Pd4Pt5Ge4 [I4/m] was studied in r²SCAN, where its absorption cross section per particle volume (C_abs/V) for a small sphere immersed in water, 400 to 700 nm equals 17 μm²/μm³ and its absorption cross section per particle volume (C_abs/V) for a small sphere immersed in water, 700 to 1350 nm equals 5.3 μm²/μm³.
Within r²SCAN, tetragonal GaRh2CaSi [P4/nmm] is found to have a Si 3p PDOS per atom integrated over occupied states of 2.9 and a centroid of the occupied Si 3p PDOS (EF = 0) of -3.88 eV.